| crystal | symmetry | functional | result |
|---|---|---|---|
| Nb6Si5 | Ibam | DFT (r2SCAN) | worst-axis resistivity scaling figure of merit ρ_0 × λ 33.0 ×10⁻¹⁶ Ω m² |
| NbSeBr | R3m, #160 | DFT (r2SCAN) | in-plane electron effective mass m*_ab 4.5 mₑ; effective mass of electrons along the crystallographic c axis 4.7 mₑ |
| VRuPt2 | P4/mmm, #123 | DFT (r2SCAN) | Pt–Pt nearest-neighbor distance 2.68 Å; nearest-neighbour bond length d(V–Ru) 2.68 Å |
| Co5PdS8 | F-43m | r2SCAN + SOC | spin magnetization 0.06 T |
| CaCu2GeSe4 | I-42m, #121 | DFT (r2SCAN) | convex hull distance ΔE_hull 85 meV/atom; cohesive energy E_c 3.71 eV atom⁻¹; calculated density 4.81 g cm⁻³ |
| CsH5I2O6F4 | P21/c | DFT (r2SCAN) | hydrostatic pressure coefficient of the energy gap -92.8 meV/GPa; calculated hydrostatic deformation potential of the gap (dE_g/dlnV) 1.73 eV; calculated rate of change of the minimum vertical gap with the natural logarithm of volume 1.73 eV; bulk modulus of elasticity 18.6 GPa |
| Y3InN | Pm-3m, #221 | DFT (r2SCAN) | enthalpy of formation -1.18 eV atom⁻¹ |
| Fe13Ge2 | P-1, #2 | DFT (r2SCAN) | logarithmic volume derivative of the magnetic moment 0.71; bulk modulus of elasticity 157 GPa |